Task: estimate the ωB97M-V/SMD//B3LYP-D4 result for the aqueous-phase breaking of the Si-Cl bond of SiCl$_{3}$-Cl by the F⁻ ion (microsolvated by 3 extra waters, 1 mol/L etchant, associative route) (remark: this method missed its lab check; in ωB97M-V/SMD it lies below a neighboring minimum, so is no barrier from that side).
Answer: free energy of the Si–F bond-forming transition state TS1 relative to the isolated reactants at 25 °C 38.9 kJ mol⁻¹

Q: What does PBE0-D3(BJ)/SMD//B3LYP-D4 give for Si–O bond scission by water in the aqueous phase for silicon oxynitride modeled as the Si(NHSiH$_{3}$)$_{2}$(OH)-OSiH$_{3}$ cluster (associative reaction in pure water with 3 more waters included explicitly) (remark: this method missed its lab check; in ωB97M-V/SMD it lies below a neighboring minimum, so is no barrier from that side)?
A: The ΔG(separated reactants → TS1) for Si-O formation with 2 H transfers at 25 °C is 75.8 kJ mol⁻¹ and the free energy of the second transition state (Si–O bond breaking and hydrogen transfer) with respect to the isolated reactants at 25 °C is 81.9 kJ mol⁻¹.

Task: estimate the r2SCAN-D4/SMD//B3LYP-D4 result for the aqueous cleavage of the Si-O bond of SiF3-OSi(OH)3 (a cluster model of SiO2) by H3PO4 with H3O⁺ (3 further explicit waters, etchant at 1 mol/L, its parts already together, associative path) (remark: this method missed its lab check; in ωB97M-V/SMD it lies below a neighboring minimum, so is no barrier from that side).
Answer: first transition-state free energy with respect to infinitely separated reactants (silicon–oxygen bond formation and hydrogen transfer, 25 °C) 17.0 kJ mol⁻¹ and Gibbs energy of the Si–O bond-forming transition state (TS2) at 25 °C measured from the reactants at infinite separation 33.6 kJ mol⁻¹

Task: estimate the PBE0-D3(BJ)/SMD//B3LYP-D4 result for the aqueous cleavage of the Sb-O bond of Sb(OH)2-OSb(OH)2 (a cluster model of the native oxide of a III-V compound of Sb) by acid hydrolysis with H3O⁺ (microsolvated by 3 extra waters, 1 mol/L etchant, associative route) (remark: this method missed its lab check; in ωB97M-V/SMD it lies below a neighboring minimum, so is no barrier from that side; probably too high, as the hydronium must stay beside the bond).
Answer: free energy of the Sb–O bond-forming transition state TS1 relative to the isolated reactants at 25 °C 10.4 kJ mol⁻¹

Q: What does ωB97M-V/SMD//B3LYP-D4 give for NH$_{2}$O⁻ attack on a SiF$_{3}$-OSiH$_{3}$ cluster representing SiO$_{2}$ with Si–O bond rupture in aqueous medium (microsolvated by 3 extra waters, 1 mol/L etchant, associative route) (remark: this method missed its lab check; no saddle was found, so a constrained structure stands in for it; in ωB97M-V/SMD it lies below a neighboring minimum, so is no barrier from that side)?
A: The first transition-state free energy with respect to infinitely separated reactants (silicon–nitrogen bond formation and hydrogen transfer, 25 °C) is 32.0 kJ mol⁻¹.

Task: estimate the ωB97M-V/C-PCM//B3LYP-D4 result for the oxidative attack of H$_{2}$O$_{2}$ on the Ge–Si bond of the Ge(OH)$_{2}$F–SiH$_{3}$ cluster model of SiGe in water (reactants plus 3 explicit H2O, etchant conc. 1 M, multistep oxidative route) (remark: this method missed its lab check; no saddle was found, so a constrained structure stands in for it).
Answer: free energy of the Si–O bond-forming transition state TS1 relative to the isolated reactants at 25 °C 34.9 kJ mol⁻¹

Q: What does PBE0-D3(BJ)/SMD//B3LYP-D4 give for the aqueous reaction GeH$_{3}$-OH + HF (Ge-O bond cleavage) (microsolvated by 3 extra waters, 1 mol/L etchant, associative route) (remark: this method missed its lab check; in ωB97M-V/SMD it lies below a neighboring minimum, so is no barrier from that side)?
A: The ΔG(separated reactants → TS1) for Ge-F formation with 2 H transfers at 25 °C is 61.5 kJ mol⁻¹ and the Gibbs free energy change from the isolated reactants to the second transition state (involving 2 H transfers) at 25 °C is 60.8 kJ mol⁻¹.

Task: estimate the PBE0-D3(BJ)/SMD//B3LYP-D4 result for the etch reaction of GeH$_{2}$(GeH$_{3}$)-GeH$_{3}$ with NH$_{4}$⁺/HF$_{2}$⁻ (germanium cluster model, Ge-Ge bond breaking, aqueous) (with 3 extra waters treated explicitly, 1 mol L⁻¹ preassembled etchant, direct pathway involving no adduct) (remark: this method missed its lab check; no saddle was found, so a constrained structure stands in for it; in ωB97M-V/SMD it lies below a neighboring minimum, so is no barrier from that side).
Answer: first-step activation free energy measured from the separated reactants (Ge–F formation with Ge–Ge scission and H transfer, 25 °C) 155.8 kJ mol⁻¹ and Gibbs energy of the Ge–F bond-forming transition state (TS2) at 25 °C measured from the reactants at infinite separation 155.5 kJ mol⁻¹

Task: estimate the PBE0-D3(BJ)/SMD//B3LYP-D4 result for the aqueous cleavage of the Ge-H bond of Ge(GeH3)2F-H (a cluster model of germanium) by HF2⁻ (3 further explicit waters, etchant at 1 mol/L, associative path) (remark: this method missed its lab check; no saddle was found, so a constrained structure stands in for it).
Answer: free energy of the Ge–F bond-forming transition state TS1 relative to the isolated reactants at 25 °C 38.0 kJ mol⁻¹

Q: What does ωB97M-V/C-PCM//B3LYP-D4 give for the aqueous reaction SiH$_{2}$(SiH$_{3}$)-OH + HF (Si–O cleavage, silicon cluster model) (microsolvated by 3 extra waters, 1 mol/L etchant, associative route) (remark: this method missed its lab check; in ωB97M-V/SMD it lies below a neighboring minimum, so is no barrier from that side)?
A: The ΔG(separated reactants → TS1) for Si-F formation with 2 H transfers at 25 °C is 63.0 kJ mol⁻¹ and the Gibbs free energy change from the isolated reactants to the second transition state (involving 2 H transfers) at 25 °C is 61.3 kJ mol⁻¹.

Q: What does ωB97M-V/SMD//B3LYP-D4 give for the aqueous cleavage of the Si-O bond of Si(OH)3-OTi(OH)3 (a cluster model of a silicate of Ti) by water (3 further explicit waters, in pure water, associative path) (remark: this method missed its lab check; in ωB97M-V/SMD it lies below a neighboring minimum, so is no barrier from that side; includes the metal's uptake of water; the metal may hold too few waters; forms with a further bridge, which can be much lower, were left out)?
A: The first transition-state free energy with respect to infinitely separated reactants (silicon–oxygen bond formation and hydrogen transfer, 25 °C) is 58.1 kJ mol⁻¹ and the Gibbs free energy of TS2 (Si–O bond cleavage) relative to the separated reactants at 25 °C is 64.4 kJ mol⁻¹.

Task: estimate the LC-ωPBE-D3(BJ)/SMD//B3LYP-D4 result for the aqueous cleavage of the Ge-H bond of Ge(SiH3)F2-H (a cluster model of SiGe) by OH⁻ (3 further explicit waters, etchant at 1 mol/L, associative path) (remark: this method missed its lab check; no saddle was found, so a constrained structure stands in for it).
Answer: first transition-state free energy with respect to infinitely separated reactants (germanium–oxygen bond formation and hydrogen transfer, 25 °C) 35.7 kJ mol⁻¹ and Gibbs free energy of TS2 (Ge–H bond cleavage) relative to the separated reactants at 25 °C 88.3 kJ mol⁻¹

Task: estimate the LC-ωPBE-D3(BJ)/SMD//B3LYP-D4 result for the aqueous cleavage of the Si-Si bond of Si(OSiH3)2(SiH3)-SiH3 (a cluster model of silicon under its native oxide) by OH⁻ (3 further explicit waters, etchant at 1 mol/L, associative path) (remark: this method missed its lab check; in ωB97M-V/SMD it lies below a neighboring minimum, so is no barrier from that side).
Answer: first transition-state free energy with respect to infinitely separated reactants (silicon–oxygen bond formation and hydrogen transfer, 25 °C) 40.9 kJ mol⁻¹

Task: estimate the ωB97M-V/SMD//B3LYP-D4 result for silicon oxidation by aqueous H$_{2}$O$_{2}$ in the cluster approximation (Si-Si bond of Si(OH)F$_{2}$-SiH$_{3}$) (reactants plus 3 explicit H2O, etchant conc. 1 M, multistep oxidative route) (remark: this method missed its lab check; in ωB97M-V/SMD it lies below a neighboring minimum, so is no barrier from that side).
Answer: first transition-state free energy with respect to infinitely separated reactants (silicon–oxygen bond formation and hydrogen transfer, 25 °C) 44.9 kJ mol⁻¹

Task: estimate the LC-ωPBE-D3(BJ)/SMD//B3LYP-D4 result for the hydrolytic cleavage of the Ge-Ge bond of GeH$_{2}$F-GeH$_{3}$ in liquid water (cluster model for Ge) (associative reaction in pure water with 3 more waters included explicitly) (remark: this method missed its lab check; in ωB97M-V/SMD it lies below a neighboring minimum, so is no barrier from that side).
Answer: ΔG(separated reactants → TS1) for Ge-O formation with 2 H transfers at 25 °C 82.9 kJ mol⁻¹ and ΔG(TS3, H transfer) vs. separated reactants at 25 °C 143.9 kJ mol⁻¹

Q: What does PBE0-D3(BJ)/SMD//B3LYP-D4 give for the aqueous cleavage of the Si-O bond of Si(OPO(OH)2)(OSiH3)2-OSiH3 (a cluster model of SiO2) by H3PO4 (3 further explicit waters, etchant at 1 mol/L, associative path) (remark: this method missed its lab check; in ωB97M-V/SMD it lies below a neighboring minimum, so is no barrier from that side)?
A: The first transition-state free energy with respect to infinitely separated reactants (silicon–oxygen bond formation and hydrogen transfer, 25 °C) is 8.7 kJ mol⁻¹ and the Gibbs free energy of the second transition state (H transfer) relative to the separated reactants at 25 °C is 20.9 kJ mol⁻¹.

Task: estimate the r2SCAN-D4/SMD//B3LYP-D4 result for the Si–Ge oxidation reaction between HO$_{2}$⁻ and the Si(GeH$_{3}$)$_{2}$F–GeH$_{3}$ molecular cluster model of SiGe in aqueous solution (reactants plus 3 explicit H2O, etchant conc. 1 M, multistep oxidative route) (remark: this method missed its lab check; no saddle was found, so a constrained structure stands in for it).
Answer: free energy of the Si–O bond-forming transition state TS1 relative to the isolated reactants at 25 °C 27.1 kJ mol⁻¹

Q: What does ωB97M-V/C-PCM//B3LYP-D4 give for HF-mediated Ge–O cleavage of GeF$_{3}$-OSiH$_{3}$ in water (cluster model for the oxide of SiGe) (microsolvated by 3 extra waters, 1 mol/L etchant, associative route) (remark: this method missed its lab check; no saddle was found, so a constrained structure stands in for it; in ωB97M-V/SMD it lies below a neighboring minimum, so is no barrier from that side)?
A: The free energy of the Ge–O bond-forming transition state TS1 relative to the isolated reactants at 25 °C is 37.5 kJ mol⁻¹.

Task: estimate the PBE0-D3(BJ)/SMD//B3LYP-D4 result for the aqueous oxidation of the Si-H bond of Si(OSiH3)2(SiH3)-H (a cluster model of silicon's native oxide) by HO2⁻ (reactants plus 3 explicit H2O, etchant conc. 1 M, multistep oxidative route) (remark: this method missed its lab check; no saddle was found, so a constrained structure stands in for it; in ωB97M-V/SMD it lies below a neighboring minimum, so is no barrier from that side).
Answer: free energy of the Si–O bond-forming transition state TS1 relative to the isolated reactants at 25 °C 23.2 kJ mol⁻¹

Q: What does LC-ωPBE-D3(BJ)/SMD//B3LYP-D4 give for the cleavage of the Si–H bond in the Si(GeH$_{3}$)$_{2}$F–H cluster model of SiGe by HF$_{2}$⁻ in aqueous solution (microsolvated by 3 extra waters, 1 mol/L etchant, associative route) (remark: this method missed its lab check; no saddle was found, so a constrained structure stands in for it)?
A: The first transition-state free energy with respect to infinitely separated reactants (silicon–fluorine bond formation and hydrogen transfer, 25 °C) is 29.0 kJ mol⁻¹.

Q: What does ωB97M-V/C-PCM//B3LYP-D4 give for Nb-N scission by HF at an oxidized Nb nitride surface (aqueous, cluster model NbO(OH)2-NHNbO(OH)2) (3 further explicit waters, etchant at 1 mol/L, a path on which the metal first binds the new group) (remark: this method missed its lab check; in ωB97M-V/SMD it lies below a neighboring minimum, so is no barrier from that side; the vibrations don't confirm a saddle; includes the metal's uptake of water; the metal may hold too few waters; forms with a further bridge, which can be much lower, were left out)?
A: The first transition-state free energy with respect to infinitely separated reactants (niobium–fluorine bond formation and hydrogen transfer, 25 °C) is -46.1 kJ mol⁻¹.

Task: estimate the PBE0-D3(BJ)/SMD//B3LYP-D4 result for the aqueous cleavage of the Hf-N bond of Hf(NH2)3-NHHf(NH2)3 (a cluster model of a nitrogen-rich nitride of Hf) by HCl (route starting with metal binding of the new group, in 1 M pre-associated etchant with 3 extra explicit solvent waters) (remark: this method missed its lab check; the vibrations don't confirm a saddle; includes the metal's uptake of water; the metal may hold too few waters; forms with a further bridge, which can be much lower, were left out).
Answer: free energy of the Hf–Cl bond-forming transition state TS1 relative to the isolated reactants at 25 °C -396.4 kJ mol⁻¹

Task: estimate the LC-ωPBE-D3(BJ)/SMD//B3LYP-D4 result for the aqueous-phase reaction of HF$_{2}$⁻/NH$_{4}$⁺ with the low-k OSG model cluster Si(OSiH$_{3}$)$_{2}$(CH$_{3}$)–OSiH$_{3}$ that breaks the Si–O bond (3 additional explicit water molecules, 1 M preassociated etchant, associative pathway) (remark: this method missed its lab check; in ωB97M-V/SMD it lies below a neighboring minimum, so is no barrier from that side).
Answer: free energy of the Si–F bond-forming transition state TS1 relative to the isolated reactants at 25 °C 68.3 kJ mol⁻¹ and free energy of the second transition state (Si–O bond breaking and hydrogen transfer) with respect to the isolated reactants at 25 °C 66.7 kJ mol⁻¹

Q: What does r2SCAN-D4/SMD//B3LYP-D4 give for the aqueous-phase reaction SiH(GeH$_{3}$)$_{2}$-SiH$_{3}$ + F⁻ (Si–Si cleavage, SiGe cluster model) (microsolvated by 3 extra waters, 1 mol/L etchant, associative route) (remark: this method missed its lab check; the vibrations don't confirm a saddle)?
A: The free energy of the Si–F bond-forming transition state TS1 relative to the isolated reactants at 25 °C is 56.6 kJ mol⁻¹.

Q: What does ωB97M-V/C-PCM//B3LYP-D4 give for the aqueous oxidation of the Si-Si bond of Si(SiH3)(OH)2-SiH3 (a cluster model of silicon) by H2O2 with H3O⁺ (1 mol dm⁻³ preassociated etchant, 3 further water molecules treated explicitly, oxidation in more than one elementary step) (remark: this method missed its lab check; in ωB97M-V/SMD it lies below a neighboring minimum, so is no barrier from that side)?
A: The first transition-state free energy with respect to infinitely separated reactants (silicon–oxygen bond formation and hydrogen transfer, 25 °C) is 39.2 kJ mol⁻¹.

Task: estimate the ωB97M-V/C-PCM//B3LYP-D4 result for the aqueous cleavage of the Si-O bond of Si(OSi(OH)3)2F-OSi(OH)3 (a cluster model of SiO2) by F⁻ (microsolvated by 3 extra waters, 1 mol/L etchant, associative route) (remark: this method missed its lab check; in ωB97M-V/SMD it lies below a neighboring minimum, so is no barrier from that side).
Answer: free energy of the Si–F bond-forming transition state TS1 relative to the isolated reactants at 25 °C 10.4 kJ mol⁻¹

Task: estimate the r2SCAN-D4/SMD//B3LYP-D4 result for the aqueous cleavage of the Ge-Ge bond of GeH2(OH)-GeH3 (a cluster model of germanium) by F⁻ (3 further explicit waters, etchant at 1 mol/L, associative path) (remark: this method missed its lab check; no saddle was found, so a constrained structure stands in for it).
Answer: free energy of the Ge–F bond-forming transition state TS1 relative to the isolated reactants at 25 °C 101.1 kJ mol⁻¹

Task: estimate the ωB97M-V/SMD//B3LYP-D4 result for the aqueous cleavage of the Ge-O bond of GeH2(GeH3)-OH (a cluster model of germanium) by F⁻ (3 further explicit waters, etchant at 1 mol/L, associative path) (remark: this method missed its lab check; no saddle was found, so a constrained structure stands in for it).
Answer: free energy of the Ge–F bond-forming transition state TS1 relative to the isolated reactants at 25 °C 65.4 kJ mol⁻¹ and Gibbs free energy of TS2 (Ge–O bond cleavage) relative to the separated reactants at 25 °C 79.5 kJ mol⁻¹

Task: estimate the r2SCAN-D4/SMD//B3LYP-D4 result for the aqueous oxidation of the Si-H bond of Si(SiH3)(CH3)(OH)-H (a cluster model of silicon with carbon) by HO2⁻ (reactants plus 3 explicit H2O, etchant conc. 1 M, multistep oxidative route) (remark: this method missed its lab check; no saddle was found, so a constrained structure stands in for it).
Answer: free energy of the Si–O bond-forming transition state TS1 relative to the isolated reactants at 25 °C 27.6 kJ mol⁻¹

Q: What does r2SCAN-D4/SMD//B3LYP-D4 give for the aqueous cleavage of the Si-O bond of SiF3-OSi(OH)3 (a cluster model of SiO2) by water (helped by H3PO4) (3 further explicit waters, etchant at 1 mol/L, associative path) (remark: this method missed its lab check; no saddle was found, so a constrained structure stands in for it)?
A: The free energy of the Si–O bond-forming transition state TS1 relative to the isolated reactants at 25 °C is 12.9 kJ mol⁻¹.

Task: estimate the LC-ωPBE-D3(BJ)/SMD//B3LYP-D4 result for the aqueous SiF$_{3}$-SnH$_{3}$ + F⁻ reaction (Si–Sn cleavage, SiGeSn cluster model) (microsolvated by 3 extra waters, 1 mol/L etchant, associative route) (remark: this method missed its lab check; no saddle was found, so a constrained structure stands in for it).
Answer: free energy of the Si–F bond-forming transition state TS1 relative to the isolated reactants at 25 °C 31.5 kJ mol⁻¹

Q: What does LC-ωPBE-D3(BJ)/SMD//B3LYP-D4 give for the aqueous oxidation of the In-N bond of InCl2(H2O)-NH2 (a cluster model of InN) by H2O2 (3 further explicit waters, etchant at 1 mol/L, multistep oxidation) (remark: this method missed its lab check; no saddle was found, so a constrained structure stands in for it; includes the metal's uptake of water; the metal may hold too few waters)?
A: The free energy of the In–O bond-forming transition state TS1 relative to the isolated reactants at 25 °C is 48.4 kJ mol⁻¹.